{"compound": "CoRh2", "space_group": "Cm", "method": "r2SCAN meta-GGA", "remark": "metallic, and in good metals electrons carry most of the heat", "B/G": 2.18, "speed of longitudinal sound waves [km s⁻¹]": 5.89, "speed of sound (transverse waves) [km s⁻¹]": 3.14, "Debye sound velocity v_D [km s⁻¹]": 3.51, "Debye temperature θ_D [K]": 444, "minimal lattice thermal conductivity (k_min) [W m-1 K-1]": 1.2}
{"compound": "Ba5RhBi2", "space_group": "Pbam", "method": "r2SCAN+rVV10", "remark": "metallic, and in good metals electrons carry most of the heat", "B/G": 1.82, "speed of longitudinal sound waves [km s⁻¹]": 2.80, "speed of sound (transverse waves) [km s⁻¹]": 1.57, "Debye sound velocity v_D [km s⁻¹]": 1.75, "Debye temperature θ_D [K]": 153, "minimal lattice thermal conductivity (k_min) [W m-1 K-1]": 0.28}
{"compound": "Mg3ZrTi2N6", "space_group": "C2/m", "method": "r2SCAN meta-GGA", "B/G": 1.35, "speed of longitudinal sound waves [km s⁻¹]": 9.42, "speed of sound (transverse waves) [km s⁻¹]": 5.75, "Debye sound velocity v_D [km s⁻¹]": 6.35, "Debye temperature θ_D [K]": 868, "minimal lattice thermal conductivity (k_min) [W m-1 K-1]": 2.5}
{"compound": "HfZr3C2S2", "space_group": "P3m1", "method": "r2SCAN meta-GGA", "remark": "metallic, and in good metals electrons carry most of the heat", "B/G": 1.42, "speed of longitudinal sound waves [km s⁻¹]": 6.82, "speed of sound (transverse waves) [km s⁻¹]": 4.11, "Debye sound velocity v_D [km s⁻¹]": 4.54, "Debye temperature θ_D [K]": 544, "minimal lattice thermal conductivity (k_min) [W m-1 K-1]": 1.4}
{"compound": "Cu6TiGeS8", "space_group": "F-43m", "method": "r2SCAN meta-GGA", "remark": "metallic, and in good metals electrons carry most of the heat", "B/G": 3.79, "speed of longitudinal sound waves [km s⁻¹]": 5.18, "speed of sound (transverse waves) [km s⁻¹]": 2.29, "Debye sound velocity v_D [km s⁻¹]": 2.58, "Debye temperature θ_D [K]": 292, "minimal lattice thermal conductivity (k_min) [W m-1 K-1]": 0.79}
{"compound": "PdCu6Au", "space_group": "P4/mmm", "method": "r2SCAN meta-GGA", "remark": "metallic, and in good metals electrons carry most of the heat", "B/G": 2.78, "speed of longitudinal sound waves [km s⁻¹]": 4.69, "speed of sound (transverse waves) [km s⁻¹]": 2.31, "Debye sound velocity v_D [km s⁻¹]": 2.59, "Debye temperature θ_D [K]": 331, "minimal lattice thermal conductivity (k_min) [W m-1 K-1]": 0.95}
{"compound": "Ge2MoF8", "space_group": "P-1", "method": "r2SCAN+U+rVV10", "B/G": 1.79, "speed of longitudinal sound waves [km s⁻¹]": 3.13, "speed of sound (transverse waves) [km s⁻¹]": 1.77, "Debye sound velocity v_D [km s⁻¹]": 1.97, "Debye temperature θ_D [K]": 242, "minimal lattice thermal conductivity (k_min) [W m-1 K-1]": 0.63}
{"compound": "C10H7Br2NO2", "space_group": "P-1", "method": "r2SCAN+rVV10", "B/G": 2.19, "speed of longitudinal sound waves [km s⁻¹]": 3.09, "speed of sound (transverse waves) [km s⁻¹]": 1.65, "Debye sound velocity v_D [km s⁻¹]": 1.84, "Debye temperature θ_D [K]": 243, "minimal lattice thermal conductivity (k_min) [W m-1 K-1]": 0.70}
{"compound": "Cu13Ge2", "space_group": "P-1", "method": "r2SCAN meta-GGA", "remark": "metallic, and in good metals electrons carry most of the heat", "B/G": 3.30, "speed of longitudinal sound waves [km s⁻¹]": 4.85, "speed of sound (transverse waves) [km s⁻¹]": 2.25, "Debye sound velocity v_D [km s⁻¹]": 2.54, "Debye temperature θ_D [K]": 330, "minimal lattice thermal conductivity (k_min) [W m-1 K-1]": 0.99}
{"compound": "SrMg2Zn9", "space_group": "R-3m", "method": "r2SCAN meta-GGA", "remark": "metallic, and in good metals electrons carry most of the heat", "B/G": 1.81, "speed of longitudinal sound waves [km s⁻¹]": 4.55, "speed of sound (transverse waves) [km s⁻¹]": 2.57, "Debye sound velocity v_D [km s⁻¹]": 2.85, "Debye temperature θ_D [K]": 330, "minimal lattice thermal conductivity (k_min) [W m-1 K-1]": 0.81}
{"compound": "Sr3Hf2VO9", "space_group": "C2/m", "method": "r2SCAN+U", "B/G": 1.69, "speed of longitudinal sound waves [km s⁻¹]": 6.67, "speed of sound (transverse waves) [km s⁻¹]": 3.84, "Debye sound velocity v_D [km s⁻¹]": 4.26, "Debye temperature θ_D [K]": 539, "minimal lattice thermal conductivity (k_min) [W m-1 K-1]": 1.4}
{"compound": "Sc2Fe6Ge3", "space_group": "P-62m", "method": "r2SCAN meta-GGA", "remark": "metallic, and in good metals electrons carry most of the heat", "B/G": 2.57, "speed of longitudinal sound waves [km s⁻¹]": 5.11, "speed of sound (transverse waves) [km s⁻¹]": 2.59, "Debye sound velocity v_D [km s⁻¹]": 2.90, "Debye temperature θ_D [K]": 351, "minimal lattice thermal conductivity (k_min) [W m-1 K-1]": 0.94}
{"compound": "LaYMn4Ge4", "space_group": "P4/mmm", "method": "r2SCAN meta-GGA", "remark": "metallic, and in good metals electrons carry most of the heat", "B/G": 1.50, "speed of longitudinal sound waves [km s⁻¹]": 4.87, "speed of sound (transverse waves) [km s⁻¹]": 2.89, "Debye sound velocity v_D [km s⁻¹]": 3.20, "Debye temperature θ_D [K]": 358, "minimal lattice thermal conductivity (k_min) [W m-1 K-1]": 0.84}
{"compound": "Ti6TaRu5", "space_group": "Immm", "method": "r2SCAN meta-GGA", "remark": "metallic, and in good metals electrons carry most of the heat", "B/G": 2.37, "speed of longitudinal sound waves [km s⁻¹]": 6.03, "speed of sound (transverse waves) [km s⁻¹]": 3.14, "Debye sound velocity v_D [km s⁻¹]": 3.51, "Debye temperature θ_D [K]": 425, "minimal lattice thermal conductivity (k_min) [W m-1 K-1]": 1.1}
{"compound": "Y2Mn2C3", "space_group": "C2/m", "method": "r2SCAN meta-GGA", "remark": "metallic, and in good metals electrons carry most of the heat", "B/G": 1.77, "speed of longitudinal sound waves [km s⁻¹]": 6.42, "speed of sound (transverse waves) [km s⁻¹]": 3.64, "Debye sound velocity v_D [km s⁻¹]": 4.05, "Debye temperature θ_D [K]": 508, "minimal lattice thermal conductivity (k_min) [W m-1 K-1]": 1.4}
{"compound": "Hf3Mn2Ag", "space_group": "P4/mmm", "method": "r2SCAN meta-GGA", "remark": "metallic, and in good metals electrons carry most of the heat", "B/G": 2.36, "speed of longitudinal sound waves [km s⁻¹]": 4.28, "speed of sound (transverse waves) [km s⁻¹]": 2.23, "Debye sound velocity v_D [km s⁻¹]": 2.49, "Debye temperature θ_D [K]": 289, "minimal lattice thermal conductivity (k_min) [W m-1 K-1]": 0.74}
{"compound": "Ta4NiAl", "space_group": "P4/mcc", "method": "r2SCAN meta-GGA", "remark": "metallic, and in good metals electrons carry most of the heat", "B/G": 1.74, "speed of longitudinal sound waves [km s⁻¹]": 5.13, "speed of sound (transverse waves) [km s⁻¹]": 2.93, "Debye sound velocity v_D [km s⁻¹]": 3.25, "Debye temperature θ_D [K]": 382, "minimal lattice thermal conductivity (k_min) [W m-1 K-1]": 0.95}
{"compound": "LaGa", "space_group": "Pm-3m", "method": "r2SCAN meta-GGA", "remark": "metallic, and in good metals electrons carry most of the heat", "B/G": 1.84, "speed of longitudinal sound waves [km s⁻¹]": 3.89, "speed of sound (transverse waves) [km s⁻¹]": 2.18, "Debye sound velocity v_D [km s⁻¹]": 2.43, "Debye temperature θ_D [K]": 241, "minimal lattice thermal conductivity (k_min) [W m-1 K-1]": 0.51}
{"compound": "Ti2Rh2In", "space_group": "P4/mbm", "method": "r2SCAN meta-GGA", "remark": "metallic, and in good metals electrons carry most of the heat", "B/G": 3.03, "speed of longitudinal sound waves [km s⁻¹]": 5.29, "speed of sound (transverse waves) [km s⁻¹]": 2.53, "Debye sound velocity v_D [km s⁻¹]": 2.85, "Debye temperature θ_D [K]": 335, "minimal lattice thermal conductivity (k_min) [W m-1 K-1]": 0.90}
{"compound": "YFeRuB2", "space_group": "I-4m2", "method": "r2SCAN meta-GGA", "remark": "metallic, and in good metals electrons carry most of the heat", "B/G": 1.19, "speed of longitudinal sound waves [km s⁻¹]": 5.47, "speed of sound (transverse waves) [km s⁻¹]": 3.44, "Debye sound velocity v_D [km s⁻¹]": 3.79, "Debye temperature θ_D [K]": 479, "minimal lattice thermal conductivity (k_min) [W m-1 K-1]": 1.2}
{"compound": "BaLa5Bi6", "space_group": "C2/m", "method": "r2SCAN+rVV10", "remark": "metallic, and in good metals electrons carry most of the heat", "B/G": 2.18, "speed of longitudinal sound waves [km s⁻¹]": 3.16, "speed of sound (transverse waves) [km s⁻¹]": 1.69, "Debye sound velocity v_D [km s⁻¹]": 1.88, "Debye temperature θ_D [K]": 168, "minimal lattice thermal conductivity (k_min) [W m-1 K-1]": 0.32}
{"compound": "Zr2Co2Si", "space_group": "C2/c", "method": "r2SCAN meta-GGA", "remark": "metallic, and in good metals electrons carry most of the heat", "B/G": 3.50, "speed of longitudinal sound waves [km s⁻¹]": 5.71, "speed of sound (transverse waves) [km s⁻¹]": 2.60, "Debye sound velocity v_D [km s⁻¹]": 2.93, "Debye temperature θ_D [K]": 351, "minimal lattice thermal conductivity (k_min) [W m-1 K-1]": 0.99}
{"compound": "Na4Sn4(C2O4)3F6", "space_group": "P-1", "method": "r2SCAN meta-GGA", "B/G": 1.76, "speed of longitudinal sound waves [km s⁻¹]": 3.30, "speed of sound (transverse waves) [km s⁻¹]": 1.88, "Debye sound velocity v_D [km s⁻¹]": 2.09, "Debye temperature θ_D [K]": 259, "minimal lattice thermal conductivity (k_min) [W m-1 K-1]": 0.68}
{"compound": "LiEu3SiO4Cl3", "space_group": "Pmna", "method": "r2SCAN meta-GGA", "B/G": 1.97, "speed of longitudinal sound waves [km s⁻¹]": 4.07, "speed of sound (transverse waves) [km s⁻¹]": 2.24, "Debye sound velocity v_D [km s⁻¹]": 2.50, "Debye temperature θ_D [K]": 281, "minimal lattice thermal conductivity (k_min) [W m-1 K-1]": 0.68}